With EAM (force field), we obtain for dhcp Cu (uniaxial strain ∥ [11-20]: +1.5%) a lowest optical phonon at the zone centre (negative if imaginary) of 74.01 cm⁻¹.
Calculations on alpha-LiAlO2 in R-3m with CHGNet 0.3.0+D3(BJ) (machine-learned potential) yield a lowest optical phonon at the zone centre (negative if imaginary) of 282.5 cm⁻¹.
Calculations on LuTlPI in R3m (-2.4% biaxial strain in the (0001) plane) with PBE+D3(BJ) yield a lowest optical phonon at the zone centre (negative if imaginary) of 48.66 cm⁻¹.
Calculations on an ultrathin sheet of S2 Zr1 (uniaxial strain εxx = +1.5%, x ∥ shortest lattice vector) with GFN1-xTB (tight binding) yield a lowest optical phonon at the zone centre (negative if imaginary) of 154.9 cm⁻¹.